{"compound": "Bi1 Cu1 O1 Se1", "space_group": "P4/nmm, No. 129", "system": "ε_[100] = +0.8%, uniaxial", "method": "DFT (PBE)", "remark": "doubtful", "σ (uniaxial, tension positive) [GPa]": 0.835}
{"compound": "Cu1 O3 Sr2", "space_group": "Immm, No. 71", "system": "ε_[010] = +1.5%, uniaxial", "method": "DFT (PBE)", "remark": "doubtful", "σ (uniaxial, tension positive) [GPa]": 2.086}
{"compound": "CuS", "space_group": "P42/mmc", "system": "+1.6% uniaxial strain along [100]", "method": "DFT (PBEsol)", "remark": "doubtful", "σ (uniaxial, tension positive) [GPa]": 1.489}
{"compound": "Ba2 Cu1 Hg1 O4", "space_group": "P4/mmm, No. 123", "system": "ε_[100] = +1.5%, uniaxial", "method": "DFT (PBEsol)", "remark": "doubtful", "σ (uniaxial, tension positive) [GPa]": 1.606}
{"compound": "O3-type NaCoO2", "system": "ε_[1-100] = +0.8%, uniaxial", "method": "DFT (r2SCAN)", "σ (uniaxial, tension positive) [GPa]": 2.504}
{"compound": "wurtzite ZnS", "space_group": "P63mc, No. 186", "system": "ε = +2.25% along [0001], all other strain components zero", "method": "rev-vdW-DF2", "σ (uniaxial, tension positive) [GPa]": 2.827}
{"compound": "Hf1 O6 Sr2 Ti1", "space_group": "Amm2, No. 38", "system": "ε = -4.5% along [010], all other strain components zero", "method": "DFT (PBEsol)", "σ (uniaxial, tension positive) [GPa]": -14.64}
{"compound": "AuCuSnBi", "space_group": "P2/m", "system": "-1.6% uniaxial strain along [010]", "method": "DFT (PBE)", "remark": "doubtful", "σ (uniaxial, tension positive) [GPa]": -0.698}
{"compound": "Al1 N1 Ti3", "space_group": "Pm-3m, No. 221", "system": "ε_[110] = +3%, uniaxial", "method": "DFT (LDA)", "σ (uniaxial, tension positive) [GPa]": 3.567}
{"compound": "monoclinic ZrO2", "space_group": "P21/c", "system": "+2% uniaxial strain along [010], other dimensions held", "method": "DFT (PBEsol)", "σ (uniaxial, tension positive) [GPa]": 7.526}
{"compound": "Ge3Si3N8", "space_group": "Pm", "system": "+2% uniaxial strain along [001], other dimensions held", "method": "DFT (PBE)", "σ (uniaxial, tension positive) [GPa]": 6.589}
{"compound": "Li2 Pb1 Sn1", "space_group": "P4/mmm, No. 123", "system": "ε_[110] = +3%, uniaxial", "method": "vdW-DF-cx", "σ (uniaxial, tension positive) [GPa]": 1.114}
{"compound": "Ba1 Bi6 Sr1", "space_group": "P4/mmm, No. 123", "system": "ε_[100] = -2%, uniaxial", "method": "DFT (PBE)", "σ (uniaxial, tension positive) [GPa]": -0.314}
{"compound": "BaCuF4", "space_group": "Cmc21", "system": "+2% uniaxial strain along [100], other dimensions held", "method": "DFT (PBEsol)", "remark": "doubtful", "σ (uniaxial, tension positive) [GPa]": 1.725}
{"compound": "Al2 La1 O6 Y1", "space_group": "R32, No. 155", "system": "ε = +3.6% along [11-20], all other strain components zero", "method": "DFT (r2SCAN)", "σ (uniaxial, tension positive) [GPa]": 12.03}
{"compound": "Cu3 S2 Se1", "space_group": "P-6m2, No. 187", "system": "ε_[0001] = -2.4%, uniaxial", "method": "DFT (PBEsol)", "remark": "doubtful", "σ (uniaxial, tension positive) [GPa]": -3.981}
{"compound": "CsCl-type CuZr", "system": "ε_[110] = +0.8%, uniaxial", "method": "DFT (PBEsol)", "remark": "doubtful", "σ (uniaxial, tension positive) [GPa]": 0.325}
{"compound": "Ge2 Pd1 Sr1 Zn1", "space_group": "I-4m2, No. 119", "system": "ε_[100] = +3%, uniaxial", "method": "DFT (PBE)", "σ (uniaxial, tension positive) [GPa]": 2.764}
{"compound": "Cu2O", "space_group": "Pn-3m", "system": "+3% uniaxial strain along [111]", "method": "PBE+D3", "remark": "doubtful", "σ (uniaxial, tension positive) [GPa]": 0.216}
{"compound": "Cu1 Ga1 O8 W2", "space_group": "P2, No. 3", "system": "ε_[001] = -3.6%, uniaxial", "method": "DFT (r2SCAN)", "σ (uniaxial, tension positive) [GPa]": -8.363}
{"compound": "Ge2SiN4", "space_group": "P21/m", "system": "+3% uniaxial strain along [001]", "method": "DFT (PBE)", "σ (uniaxial, tension positive) [GPa]": 7.110}
{"compound": "B2 C6 Cs1", "space_group": "Amm2, No. 38", "system": "ε_[010] = +1.6%, uniaxial", "method": "DFT (PBE)", "σ (uniaxial, tension positive) [GPa]": 4.556}
{"compound": "phenacite-type Ge3N4", "system": "ε_[1-100] = -2.25%, uniaxial", "method": "DFT (PBEsol)", "σ (uniaxial, tension positive) [GPa]": -4.553}
{"compound": "Ag1 Li3 Nd2", "space_group": "R-3m, No. 166", "system": "ε_[0001] = +3%, uniaxial", "method": "DFT (PBEsol)", "σ (uniaxial, tension positive) [GPa]": 1.290}
{"compound": "WMoO6", "space_group": "P21", "system": "+0.75% uniaxial strain along [100]", "method": "DFT (PBEsol)", "σ (uniaxial, tension positive) [GPa]": 0.631}
{"compound": "Ba1 In2", "space_group": "P4/nmm, No. 129", "system": "ε_[110] = -4.5%, uniaxial", "method": "DFT (r2SCAN)", "σ (uniaxial, tension positive) [GPa]": -3.223}
{"compound": "Mg1 O3 Zn2", "space_group": "Imm2, No. 44", "system": "ε_[001] = +2.4%, uniaxial", "method": "DFT (PBEsol)", "remark": "doubtful", "σ (uniaxial, tension positive) [GPa]": 1.447}
{"compound": "Ge1 O6 Si2", "space_group": "C222, No. 21", "system": "ε = +1.6% along [001], all other strain components zero", "method": "DFT (PBE)", "σ (uniaxial, tension positive) [GPa]": 2.607}
{"compound": "Cu1 Ir1 Ni1 Ru1", "space_group": "Pmm2, No. 25", "system": "ε_[100] = -1.5%, uniaxial", "method": "DFT (PBE)", "remark": "doubtful", "σ (uniaxial, tension positive) [GPa]": -5.644}
{"compound": "Cu1 Ga1 Se2", "space_group": "P4/mmm, No. 123", "system": "ε = +3% along [001], all other strain components zero", "method": "DFT (PBEsol)", "remark": "doubtful", "σ (uniaxial, tension positive) [GPa]": 4.451}
{"compound": "FeCoO2", "space_group": "P3m1", "system": "-0.75% uniaxial strain along [0001]", "method": "DFT (PBEsol)", "remark": "doubtful", "σ (uniaxial, tension positive) [GPa]": -0.596}
{"compound": "Ag2 In1 Mg1", "space_group": "Fm-3m, No. 225", "system": "ε_[111] = -3%, uniaxial", "method": "DFT (PBEsol)", "σ (uniaxial, tension positive) [GPa]": -5.053}